Calculated properties

formula  space group  method  result
Nb2Tl3Se4  R3m  r2SCAN+rVV10, harmonic  lowest zone-center optical phonon frequency from r2SCAN (imaginary modes shown as negative) 7 cm^-1; ω_max(Γ) (r2SCAN, no LO-TO splitting) 316 cm^-1; minimum r2SCAN phonon frequency at cell-doubling zone-boundary points (negative if imaginary) 1 cm^-1; maximum phonon frequency (r2SCAN) 317 cm^-1
Ta2RuO6  P4_2/mnm  r2SCAN, harmonic  lowest zone-center optical phonon frequency from r2SCAN (imaginary modes shown as negative) 27 cm^-1; ω_max(Γ) (r2SCAN, no LO-TO splitting) 852 cm^-1; minimum r2SCAN phonon frequency at cell-doubling zone-boundary points (negative if imaginary) -88 cm^-1; phonon ω_min (r2SCAN, negative if imaginary, else 0) -88 cm^-1; maximum phonon frequency (r2SCAN) 856 cm^-1
TaO5As  C2/c  r2SCAN, harmonic  lowest zone-center optical phonon frequency from r2SCAN (imaginary modes shown as negative) -41 cm^-1; ω_max(Γ) (r2SCAN, no LO-TO splitting) 1022 cm^-1; minimum r2SCAN phonon frequency at cell-doubling zone-boundary points (negative if imaginary) -29 cm^-1; phonon ω_min (r2SCAN, negative if imaginary, else 0) -41 cm^-1; maximum phonon frequency (r2SCAN) 1027 cm^-1
CoMoSi  Pnma  r2SCAN, harmonic  lowest zone-center optical phonon frequency from r2SCAN (imaginary modes shown as negative) 143 cm^-1; ω_max(Γ) (r2SCAN, no LO-TO splitting) 449 cm^-1; minimum r2SCAN phonon frequency at cell-doubling zone-boundary points (negative if imaginary) 92 cm^-1; phonon ω_min (r2SCAN, negative if imaginary, else 0) 0 cm^-1; maximum phonon frequency (r2SCAN) 451 cm^-1; mean vibrational frequency from the r²SCAN functional 266 cm^-1
La6KO9  R-3m  r2SCAN, harmonic  lowest zone-center optical phonon frequency from r2SCAN (imaginary modes shown as negative) 31 cm^-1; ω_max(Γ) (r2SCAN, no LO-TO splitting) 505 cm^-1; minimum r2SCAN phonon frequency at cell-doubling zone-boundary points (negative if imaginary) 11 cm^-1; maximum phonon frequency (r2SCAN) 532 cm^-1
Li2CsSb  P-3m1  r2SCAN+rVV10, harmonic  lowest zone-center optical phonon frequency from r2SCAN (imaginary modes shown as negative) 32 cm^-1; ω_max(Γ) (r2SCAN, no LO-TO splitting) 336 cm^-1; minimum r2SCAN phonon frequency at cell-doubling zone-boundary points (negative if imaginary) 18 cm^-1; phonon ω_min (r2SCAN, negative if imaginary, else 0) 0 cm^-1; maximum phonon frequency (r2SCAN) 359 cm^-1; mean vibrational frequency from the r²SCAN functional 169 cm^-1
Ra2Zr6N9  P-31m  r2SCAN, harmonic  lowest zone-center optical phonon frequency from r2SCAN (imaginary modes shown as negative) 63 cm^-1; ω_max(Γ) (r2SCAN, no LO-TO splitting) 586 cm^-1; minimum r2SCAN phonon frequency at cell-doubling zone-boundary points (negative if imaginary) 33 cm^-1; phonon ω_min (r2SCAN, negative if imaginary, else 0) 0 cm^-1; maximum phonon frequency (r2SCAN) 627 cm^-1; mean vibrational frequency from the r²SCAN functional 321 cm^-1
Cu4BaSe3  Cmcm  r2SCAN, harmonic  lowest zone-center optical phonon frequency from r2SCAN (imaginary modes shown as negative) 26 cm^-1; ω_max(Γ) (r2SCAN, no LO-TO splitting) 224 cm^-1; minimum r2SCAN phonon frequency at cell-doubling zone-boundary points (negative if imaginary) 19 cm^-1; phonon ω_min (r2SCAN, negative if imaginary, else 0) 0 cm^-1; maximum phonon frequency (r2SCAN) 230 cm^-1; mean vibrational frequency from the r²SCAN functional 115 cm^-1